{"formula": "GeW2", "sg": "I4/mmm", "xc": "DFT (PBE)", "DOS within ~0.2 eV of E_F [states/eV per atom]": 0.839, "mean Fermi velocity ⟨v_F⟩ [10⁵ m/s]": 3.989}